Within hybrid DFT (HSE06), Au4GeBi2S (space group I-42m) (on the lattice of In4GeBi2S) is found to have a computed band gap of 0.00 eV.

tetragonal Cs<sub>2</sub>SnCl<sub>5</sub>I (space group I4mm, tetragonal) was studied in hybrid DFT (HSE06), where its electron effective mass equals 0.55 electron masses.

orthorhombic Ga<sub>2</sub>BP<sub>3</sub> (space group Cmc2<sub>1</sub>, orthorhombic) (+1.5% uniaxial strain along [010]) was studied in MS0, where its volume equals 17.1 Å³ per atom.

Within DFT-PBEsol, orthorhombic Zr<sub>2</sub>Sn (space group Cmmm, orthorhombic) is found to have a density of states within about 0.2 eV of the Fermi level of 0.765 states/eV per atom, a shear modulus (Hill average) of 47.57 GPa, a Young's modulus (Hill average) of 124.8 GPa, a Poisson's ratio (Hill average) of 0.312, a longitudinal speed of sound in a polycrystal of 4.741 km/s and a transverse speed of sound in a polycrystal of 2.478 km/s.

Within DFT (r2SCAN), tetragonal TaPd (space group P4/nmm, tetragonal) (-1.6% uniaxial strain along [100]) is found to have a lattice constant c of 6.086 Å, a density of 14.59 g/cm³, a mean distance to the nearest neighbour of 2.691 Å, a shortest distance from Ta to its first shell of neighbours of 2.691 Å, a longest distance from Ta to its first shell of neighbours of 3.322 Å and a mean transverse strain of 0.689 %.

monoclinic In<sub>4</sub>AlGaN<sub>6</sub> (space group Pm, monoclinic) (+2% uniaxial strain along [100]) was studied in DFT-PBEsol, where its energy relative to the unstrained cell equals 3.142 meV/atom and its uniaxial stress, positive in tension equals 3.693 GPa.

Within DFT-PBEsol, tetragonal AlCoB (space group P4/nmm, tetragonal) is found to have a lowest optical phonon at the zone centre (negative if imaginary) of 206.6 cm⁻¹.

Within SOGGA, cubic LiZrPdGa (space group F-43m, cubic) is found to have a volume of 15.2 Å³ per atom.